First-principles data

[DFT-PBEsol] Pd3Cu21Ag2Au10 [C2/m]: formation energy per atom = -0.05 eV/atom
[DFT-r2SCAN] Yb3LuNiCu3Sn4 [Pmc2_1, no. 26]: formation energy per atom = -0.57 eV/atom